{"formula": "NaAgF4", "sg": "I4/mcm", "case": "(001) surface, ending in half a plane of Na over 2 F, from the bulk band edges", "xc": "DFT-r2SCAN", "IP [eV]": 6.63}
{"formula": "Zn2GeSiP4", "sg": "No. 82", "case": "Ge-on-Si antisite, at the allowed chemical potentials that minimize its formation energy", "xc": "r2SCAN with HSE06 band edges", "ΔHf (EF = E_VBM + Eg/2) [eV]": 0.03}